| crystal | system | theory | remark | result |
|---|---|---|---|---|
| rutile TiO2 with 3 Ga for Ti and 1 interstitial Ga in 16 formula units | lowest arrangement found, stress-free, space group P1, the ideal rutile cell's axes a ≤ b | DFT (LDA) | not checked against measurements; the rutile cell can't hold a distortion that may lower it; undoped rutile TiO2 comes out much too soft; includes local shifts around the defects | average polar displacement of Ti along a 0.012 Å; mean Ti polar displacement along the b axis 0.007 Å; mean polar off-centring of titanium along the c axis 0.014 Å; point-charge polarization with formal ionic charges 2.9 μC/cm2 |
| RP-type layered perovskite Sr5Ti4O13 | (001) film at +3% biaxial strain, space group Cmc21, the ideal Ruddlesden-Popper cell's axes a ≤ b | DFT-PBEsol | not checked against measurements | average polar displacement of Ti along a 0.131 Å; mean Ti polar displacement along the b axis 0.131 Å; mean polar off-centring of titanium along the c axis 0.000 Å |
| rutile-structured TiO2 with Ti-site co-substitution of 1 La and 1 Sb per 8-f.u. supercell | lowest-energy config. found, stress = 0, SG C2, ideal rutile axes, a ≤ b | DFT-PBEsol | not checked against measurements; the rutile cell is partly reconstructed; functionals give different forms of the rutile cell; undoped rutile TiO2 comes out much too soft; includes local shifts around the defects | average polar displacement of Ti along a 0.005 Å; mean Ti polar displacement along the b axis 0.005 Å; mean polar off-centring of titanium along the c axis 0.000 Å |
| anatase TiO2 with 1 Ga for Ti and 1 Ta for Ti in 16 formula units | lowest arrangement found, stress-free, space group Pmm2, the ideal anatase cell's axes a ≤ b | DFT-PBEsol | not checked against measurements; includes local shifts around the defects | average polar displacement of Ti along a 0.000 Å; mean Ti polar displacement along the b axis 0.000 Å; mean polar off-centring of titanium along the c axis 0.002 Å; point-charge polarization with formal ionic charges 0.3 μC/cm2 |
| Ti-site-substituted BaTiO3 in the perovskite structure (4 Hf per 8 f.u.) | a single unstressed quasirandom cell of Cc symmetry, pseudocubic lattice parameters a ≤ b ≤ c | DFT-PBEsol | not checked against measurements; includes local shifts around the defects | average polar displacement of Ti along a 0.073 Å; mean Ti polar displacement along the b axis 0.086 Å; mean polar off-centring of titanium along the c axis 0.086 Å |
| Sr-site-substituted SrTiO3 in the perovskite structure (3 Ba per 4 f.u.) | lowest arrangement found, (001) film at 0% biaxial strain, space group Pm, pseudocubic axes a ≤ b | DFT-PBEsol | not checked against measurements; for one orientation of the dopants; omits the quantum motion that keeps real SrTiO3 non-polar; includes local shifts around the defects | average polar displacement of Ti along a 0.090 Å; mean Ti polar displacement along the b axis 0.090 Å; mean polar off-centring of titanium along the c axis 0.088 Å |
| CaTiO3 (perovskite, 8 f.u.) with Ga-for-Ti substitution (×1) and interstitial H (×1) | zero-stress geometry in P1, lowest-energy atomic arrangement found, axes chosen so that apc ≤ bpc ≤ cpc | r2SCAN+rVV10 | not checked against measurements; includes local shifts around the defects | average polar displacement of Ti along a 0.013 Å; mean Ti polar displacement along the b axis 0.023 Å; mean polar off-centring of titanium along the c axis 0.044 Å |
| Sr-site-substituted SrTiO3 in the perovskite structure (6 Ca per 8 f.u.) | unstressed P42mc structure, one quasi-random configuration, a ≤ b ≤ c in pseudocubic notation | r2SCAN+rVV10 | not checked against measurements; the perovskite cell's tilts and polarity may come from its cation order; omits the quantum motion that keeps real SrTiO3 non-polar; includes local shifts around the defects | average polar displacement of Ti along a 0.000 Å; mean Ti polar displacement along the b axis 0.000 Å; mean polar off-centring of titanium along the c axis 0.131 Å |
| anatase TiO2 with 2 Ga for Ti and 2 Cl for O in 8 formula units | lowest arrangement found, stress-free, space group P21, the ideal anatase cell's axes a ≤ b | DFT (LDA) | not checked against measurements; the anatase cell is probably only metastable; includes local shifts around the defects | average polar displacement of Ti along a 0.003 Å; mean Ti polar displacement along the b axis 0.003 Å; mean polar off-centring of titanium along the c axis 0.000 Å; point-charge polarization with formal ionic charges 5.8 μC/cm2 |
| rutile TiO2 with 1 N for O and 1 interstitial H in 8 formula units | lowest arrangement found, stress-free, space group Cm, the ideal rutile cell's axes a ≤ b | DFT-PBEsol | not checked against measurements; its symmetry isn't settled; undoped rutile TiO2 comes out much too soft; includes local shifts around the defects | average polar displacement of Ti along a 0.080 Å; mean Ti polar displacement along the b axis 0.032 Å; mean polar off-centring of titanium along the c axis 0.000 Å |
| anatase TiO2 with 4 interstitial H and 1 Ti vacancy in 8 formula units | most stable configuration found, fully relaxed cell, P1 symmetry, ideal anatase axes with a ≤ b | DFT (LDA) | not checked against measurements; includes local shifts around the defects | average polar displacement of Ti along a 0.000 Å; mean Ti polar displacement along the b axis 0.021 Å; mean polar off-centring of titanium along the c axis 0.018 Å; point-charge polarization with formal ionic charges 5.1 μC/cm2 |
| perovskite (CaTiO3)_8 containing 4 Ca-site La and 4 Ti-site Ga | single quasirandom supercell with P1 symmetry at zero stress, pseudocubic axes a, b, c from shortest to longest | r2SCAN+rVV10 | not checked against measurements; the perovskite cell's tilts and polarity may come from its cation order; includes local shifts around the defects | average polar displacement of Ti along a 0.008 Å; mean Ti polar displacement along the b axis 0.025 Å; mean polar off-centring of titanium along the c axis 0.028 Å |